Computed values

[rev-vdW-DF2 + harmonic transition-state theory] H penetration into Ir(111), H coverage 1.7 atoms/nm², from the most stable subsurface site up to 2.15 Å deep to the most stable site at 2.15–4.3 Å depth, tunneling neglected: log10 of the rate constant in s⁻¹ (200 °C) = 9.2, log10 of the rate constant in s⁻¹ (300 °C) = 9.9, log10 of the rate constant in s⁻¹ (400 °C) = 10.4
[transition-state theory on r2SCAN+rVV10] hydrogenated amorphous silicon carbonitride (a-SiCN:H, 39 at.% H, Si36N22C28H54 cell), reaction Si-H + HCl → Si-Cl + H2 of one molecule with one Si-H bond, one site selected for low TS energy, d(Si–H) = 1.49 Å, attacked Si with 1 H, 1 N and 2 C neighbors, leaving H with 1 Si (remark: not checked against measurements; the glass is a bond-switching model; may be several orders of magnitude too high; no tunnelling or back reaction): log10 of the rate constant in s⁻¹ (once the molecule is beside the bond, 25 °C) = -5.8, log10 of the rate per bond in s⁻¹ (in equilibrium with the gas at 1 bar, 25 °C) = -6.4